| compound | symmetry | system | method | result |
|---|---|---|---|---|
| Sc2CdO4 | R3m | on the lattice of Sc2ZnO4 | DFT-PBEsol | theoretical lowest direct band-gap energy E_dir 2.445 eV |
| Cs2CaMgBi2 | P-4m2 | - | DFT-r2SCAN | formation energy -0.78 eV atom⁻¹ |
| La2CdPbO4Br2 | Amm2 | - | DFT-r2SCAN | conduction-band effective mass 0.98 m0 |
| Ba3NiO4 | I4/mmm | - | DFT-r2SCAN | theoretical lowest direct band-gap energy E_dir 2.056 eV |